Relaxed structures from a DFT study of a free-standing (111) film of 6 cation layers cut from cubic (fluorite, Fm-3m) CeO2; 1×2 cell, bare, doped with 2 Y for Ce and 1 O vacancy per 102 Å² cell

They can include metastable forms, forms that only their symmetry keeps from distorting, and reference structures, such as a clean host or a free molecule. Many lattices were held, and may come from another functional. Learned potentials proposed many of the starting structures, and made any amorphous part.

A film (46 Ce, 95 O and 2 Y atoms), relaxed in r2SCAN+rVV10:
143
Lattice="7.6747 0 0 7.6747 13.293 0 0 0 31.2" pbc="T T F"
O 1.932 3.305 7.032
O 5.77 3.338 7.022
O 3.862 6.667 7.031
O 7.678 6.669 7.025
O 0.007 0 7.064
O 3.861 0.001 7.063
O 5.773 10.001 7.055
O 9.609 9.973 7.075
Ce 1.933 1.128 7.822
Ce 5.77 1.112 7.831
Ce 3.87 4.432 7.779
Ce 7.67 4.43 7.77
Ce 5.774 7.755 7.814
Ce 9.606 7.779 7.779
Ce 7.681 11.088 7.834
Ce 11.536 11.091 7.828
O 9.604 5.539 8.531
O 3.858 2.226 8.599
O 7.682 2.222 8.596
O 5.773 5.551 8.581
O 7.657 8.855 8.615
O 11.562 8.86 8.612
O 9.609 12.223 8.621
O 13.446 12.199 8.626
O 5.77 1.143 10.149
O 3.866 4.449 10.08
O 7.673 4.442 10.071
O 9.61 7.764 10.06
O 7.702 11.067 10.133
O 11.516 11.071 10.128
O 1.934 1.191 10.168
O 5.773 7.694 10.216
Ce 9.594 5.54 10.78
Ce 7.696 2.241 10.946
Ce 5.778 5.537 10.948
Ce 11.52 8.861 10.933
Ce 9.608 12.196 10.932
Ce 13.446 12.195 10.929
Ce 3.845 2.248 10.954
Ce 7.7 8.849 10.955
O 0.022 0.002 11.68
O 3.844 0.005 11.686
O 5.776 3.371 11.695
O 9.613 9.938 11.695
O 5.766 9.977 11.676
O 9.606 3.52 11.808
O 7.86 6.566 11.804
O 11.365 6.583 11.8
O 7.654 2.184 13.248
O 9.606 12.161 13.246
O 3.89 2.195 13.258
O 5.752 5.576 13.256
O 7.664 8.911 13.262
O 11.553 8.896 13.26
O 13.447 12.198 13.259
Ce 5.787 3.362 14.025
Ce 9.599 9.948 14.038
Ce 0.012 0.005 14.053
Ce 3.856 0.009 14.053
Y 1.917 3.178 14.115
Ce 3.937 6.707 14.109
Y 7.569 6.719 14.12
Ce 5.777 10.002 14.055
O 3.689 4.546 14.713
O 7.823 4.515 14.727
O 9.621 7.59 14.704
O 1.93 1.06 14.834
O 5.776 1.114 14.846
O 7.694 11.093 14.839
O 11.522 11.088 14.835
O 5.754 7.803 14.865
O 5.758 3.401 16.294
O 9.605 9.908 16.344
O 0.01 0.004 16.407
O 3.856 0.005 16.402
O 1.941 3.288 16.435
O 3.873 6.672 16.427
O 7.668 6.686 16.441
O 5.774 9.996 16.409
Ce 3.831 4.444 17.148
Ce 7.707 4.459 17.117
Ce 1.932 1.113 17.179
Ce 5.771 1.117 17.17
Ce 9.597 7.744 17.165
Ce 5.778 7.772 17.215
Ce 7.686 11.085 17.183
Ce 11.53 11.08 17.179
O 3.887 2.232 17.947
O 7.652 2.238 17.935
O 9.61 5.547 17.924
O 9.609 12.163 17.946
O 5.765 5.532 17.959
O 7.695 8.891 17.978
O 11.519 8.882 17.97
O 13.443 12.195 17.965
O 1.93 1.119 19.504
O 5.772 1.114 19.531
O 3.836 4.44 19.51
O 7.702 4.445 19.507
O 5.772 7.762 19.535
O 9.604 7.751 19.516
O 7.689 11.095 19.537
O 11.525 11.089 19.534
Ce 3.854 2.229 20.298
Ce 7.685 2.234 20.293
Ce 5.772 5.54 20.293
Ce 9.604 5.544 20.302
Ce 7.693 8.872 20.317
Ce 11.521 8.87 20.312
Ce 9.607 12.193 20.311
Ce 13.445 12.197 20.309
O 0.021 0.016 21.104
O 3.844 0.015 21.103
O 1.932 3.328 21.099
O 5.77 3.337 21.089
O 3.849 6.653 21.101
O 7.689 6.653 21.105
O 5.769 9.978 21.109
O 9.607 9.974 21.107
O 3.855 2.229 22.622
O 7.684 2.23 22.621
O 5.769 5.544 22.623
O 9.606 5.544 22.625
O 7.689 8.871 22.632
O 11.524 8.871 22.63
O 9.607 12.193 22.628
O 13.444 12.199 22.627
Ce 0.013 0.014 23.413
Ce 3.852 0.013 23.415
Ce 1.932 3.333 23.413
Ce 5.77 3.335 23.415
Ce 3.852 6.653 23.414
Ce 7.687 6.653 23.416
Ce 5.769 9.979 23.419
Ce 9.607 9.978 23.424
O 1.932 1.12 24.172
O 5.769 1.119 24.176
O 3.851 4.44 24.176
O 7.687 4.44 24.178
O 5.769 7.761 24.176
O 9.606 7.762 24.177
O 7.688 11.088 24.177
O 11.526 11.088 24.178

A film (46 Ce, 95 O and 2 Y atoms), relaxed in r2SCAN+rVV10:
143
Lattice="7.6747 0 0 7.6747 13.293 0 0 0 31.1" pbc="T T F"
O 3.827 -0.001 6.98
O 5.745 3.311 6.983
O 9.583 3.313 6.991
O 7.664 6.634 6.986
O 11.5 6.635 6.984
O 9.583 9.964 6.98
O 13.419 9.964 6.984
O 15.338 13.291 6.979
Ce 1.907 1.101 7.747
Ce 5.745 1.104 7.743
Ce 3.826 4.421 7.75
Ce 5.744 7.746 7.743
Ce 9.583 7.745 7.739
Ce 7.665 11.075 7.737
Ce 11.5 11.074 7.739
Ce 7.664 4.42 7.751
O 3.833 2.206 8.543
O 7.658 2.204 8.543
O 5.744 5.523 8.537
O 9.583 5.53 8.538
O 7.666 8.853 8.525
O 11.499 8.854 8.529
O 9.583 12.185 8.529
O 13.42 12.188 8.528
O 5.745 7.733 10.048
O 7.67 11.078 10.04
O 11.496 11.078 10.046
O 1.907 1.11 10.059
O 5.747 1.104 10.085
O 3.824 4.417 10.063
O 7.668 4.415 10.062
O 9.583 7.743 10.059
Ce 7.671 8.855 10.843
Ce 13.422 12.181 10.847
Ce 3.826 2.205 10.864
Ce 7.666 2.201 10.869
Ce 5.746 5.538 10.854
Ce 9.583 5.533 10.86
Ce 11.494 8.858 10.852
Ce 9.582 12.171 10.854
O 3.832 6.628 11.639
O 7.659 6.621 11.634
O 5.749 9.959 11.579
O 9.578 9.983 11.628
O 11.465 13.28 11.648
O 5.747 3.344 11.661
O 9.583 3.317 11.657
O 7.702 13.268 11.655
O 3.843 2.196 13.212
O 7.65 2.192 13.217
O 9.584 5.563 13.222
O 7.701 8.828 13.168
O 11.463 8.841 13.177
O 13.412 12.208 13.151
O 5.745 5.607 13.259
O 9.596 12.11 13.303
Y 5.763 9.975 13.813
Ce 5.748 3.316 13.991
Ce 9.582 3.308 13.979
Ce 7.66 6.668 13.984
Ce 11.507 6.677 13.99
Ce 9.566 9.949 14.016
Ce 7.647 13.235 14.02
Ce 11.522 13.26 13.995
O 1.914 1.1 14.756
O 5.743 1.071 14.783
O 3.829 4.422 14.767
O 7.663 4.42 14.763
O 9.578 7.762 14.802
O 5.749 7.922 14.91
O 7.53 11.003 14.872
O 11.667 10.998 14.908
O 3.805 0.027 16.34
O 7.685 0.045 16.348
O 5.749 3.293 16.328
O 9.582 3.317 16.333
O 7.686 6.605 16.346
O 11.484 6.614 16.349
O 9.602 9.967 16.363
Ce 1.901 1.124 17.11
Ce 5.756 1.073 17.099
Ce 3.818 4.404 17.11
Ce 7.676 4.402 17.112
Ce 5.76 7.626 17.145
Ce 9.577 7.774 17.09
Ce 11.416 11.142 17.141
Y 7.785 11.157 17.15
O 7.492 8.933 17.78
O 11.665 8.934 17.795
O 13.409 12.006 17.782
O 3.831 2.215 17.909
O 7.662 2.222 17.915
O 5.749 5.491 17.901
O 9.583 5.527 17.912
O 9.599 12.224 17.927
O 5.749 1.031 19.424
O 9.582 7.823 19.37
O 1.907 1.116 19.487
O 3.827 4.421 19.477
O 7.666 4.423 19.481
O 5.744 7.703 19.487
O 7.689 11.085 19.51
O 11.477 11.077 19.496
Ce 3.824 2.198 20.247
Ce 9.582 5.529 20.236
Ce 7.653 8.883 20.211
Ce 11.511 8.867 20.232
Ce 13.431 12.155 20.224
Ce 7.669 2.202 20.252
Ce 5.747 5.515 20.256
Ce 9.577 12.187 20.275
O 5.746 3.288 21.037
O 7.694 6.655 21.024
O 11.472 6.653 21.027
O 13.416 9.954 21.012
O 7.66 0.005 21.06
O 9.584 3.319 21.052
O 9.588 9.944 21.051
O 11.508 13.29 21.054
O 5.745 5.533 22.543
O 7.653 8.863 22.546
O 3.829 2.21 22.575
O 7.663 2.212 22.579
O 9.584 5.531 22.567
O 11.514 8.855 22.553
O 9.581 12.172 22.579
O 13.425 12.162 22.554
Ce 7.667 6.646 23.339
Ce 11.5 6.642 23.344
Ce 9.581 9.956 23.349
Ce 5.746 3.312 23.359
Ce 9.583 3.316 23.357
Ce 13.423 9.961 23.354
Ce 11.508 13.281 23.358
Ce 15.335 13.282 23.364
O 1.91 1.1 24.116
O 5.745 1.09 24.12
O 3.837 4.432 24.112
O 7.655 4.433 24.11
O 5.748 7.74 24.108
O 9.581 7.754 24.104
O 7.66 11.062 24.121
O 11.509 11.065 24.115

A film (46 Ce, 95 O and 2 Y atoms), relaxed in r2SCAN+rVV10:
143
Lattice="7.6747 0 0 7.6747 13.293 0 0 0 31.2" pbc="T T F"
O 3.84 0.016 7.016
O 1.936 3.346 7.032
O 5.742 3.348 7.025
O 7.677 13.274 7.04
O 7.679 6.65 7.072
O 11.518 6.679 7.054
O 9.606 9.971 7.061
O 13.427 9.971 7.062
Ce 1.943 1.11 7.781
Ce 5.734 1.108 7.772
Ce 3.844 4.427 7.82
Ce 7.677 4.461 7.773
Ce 5.75 7.766 7.832
Ce 9.608 7.769 7.826
Ce 7.677 11.1 7.827
Ce 11.515 11.081 7.823
O 7.672 2.226 8.524
O 3.842 2.221 8.587
O 5.726 5.534 8.616
O 9.634 5.539 8.612
O 7.679 8.902 8.622
O 11.516 8.873 8.621
O 9.608 12.196 8.599
O 13.421 12.193 8.596
O 1.924 1.128 10.081
O 5.75 1.121 10.074
O 7.682 4.448 10.055
O 5.774 7.746 10.132
O 9.585 7.749 10.127
O 11.514 11.104 10.141
O 3.842 4.367 10.225
O 7.678 11.164 10.171
Ce 7.663 2.237 10.764
Ce 9.593 5.542 10.932
Ce 7.678 8.878 10.935
Ce 11.517 8.869 10.924
Ce 9.605 12.216 10.949
Ce 13.422 12.21 10.943
Ce 3.848 2.2 10.976
Ce 5.769 5.529 10.954
O 3.842 0.036 11.681
O 7.685 6.62 11.697
O 11.514 6.655 11.673
O 5.759 9.974 11.682
O 9.597 9.976 11.686
O 7.673 0.198 11.812
O 5.941 3.246 11.807
O 9.425 3.259 11.807
O 3.823 2.268 13.268
O 5.737 5.592 13.262
O 9.628 5.578 13.258
O 7.676 8.846 13.251
O 11.517 8.868 13.256
O 9.597 12.163 13.263
O 13.423 12.155 13.257
Y 3.847 0.034 14.018
Ce 7.672 6.63 14.041
Ce 2.025 3.395 14.106
Y 5.638 3.412 14.115
Ce 11.524 6.683 14.056
Ce 9.613 9.978 14.055
Ce 13.415 9.974 14.055
Ce 7.657 13.18 14.107
O 1.731 1.22 14.716
O 5.957 1.209 14.711
O 7.699 4.275 14.71
O 5.762 7.772 14.842
O 9.596 7.766 14.839
O 7.672 11.043 14.841
O 11.515 11.063 14.846
O 3.829 4.496 14.872
O 3.838 0.094 16.313
O 7.676 6.587 16.347
O 1.956 3.345 16.428
O 5.734 3.357 16.44
O 11.52 6.678 16.418
O 5.763 9.976 16.411
O 9.591 9.976 16.408
O 7.683 13.248 16.421
Ce 5.758 1.137 17.13
Ce 1.929 1.12 17.154
Ce 7.671 4.415 17.163
Ce 3.851 4.454 17.221
Ce 5.755 7.763 17.187
Ce 9.603 7.758 17.183
Ce 7.677 11.069 17.2
Ce 11.517 11.102 17.154
O 7.684 2.216 17.923
O 9.625 12.205 17.949
O 13.407 12.209 17.943
O 3.839 2.219 17.975
O 5.77 5.564 17.98
O 9.59 5.557 17.972
O 7.679 8.838 17.957
O 11.515 8.878 17.965
O 1.915 1.117 19.515
O 5.77 1.123 19.512
O 3.844 4.444 19.543
O 7.677 4.424 19.517
O 5.759 7.77 19.541
O 9.599 7.766 19.538
O 7.678 11.084 19.513
O 11.517 11.09 19.533
Ce 3.844 2.22 20.306
Ce 7.678 2.22 20.302
Ce 5.765 5.548 20.32
Ce 9.594 5.547 20.316
Ce 7.679 8.867 20.319
Ce 11.516 8.877 20.309
Ce 9.604 12.199 20.304
Ce 13.429 12.203 20.299
O 0.004 0.005 21.101
O 3.842 0.015 21.098
O 1.922 3.329 21.106
O 5.762 3.33 21.11
O 7.679 6.65 21.11
O 11.516 6.656 21.114
O 5.766 9.986 21.108
O 9.592 9.984 21.107
O 3.842 2.222 22.631
O 7.679 2.22 22.628
O 5.763 5.548 22.636
O 9.595 5.547 22.634
O 7.679 8.868 22.632
O 11.515 8.877 22.631
O 9.602 12.198 22.627
O 13.431 12.2 22.626
Ce 3.842 0.011 23.422
Ce 7.679 0.01 23.416
Ce 1.923 3.329 23.42
Ce 5.761 3.329 23.422
Ce 7.679 6.654 23.429
Ce 11.516 6.656 23.422
Ce 9.599 9.982 23.42
Ce 13.434 9.983 23.418
O 1.923 1.116 24.182
O 5.761 1.117 24.183
O 3.841 4.439 24.18
O 7.68 4.437 24.184
O 5.759 7.765 24.182
O 9.598 7.764 24.183
O 7.679 11.089 24.175
O 11.516 11.089 24.182
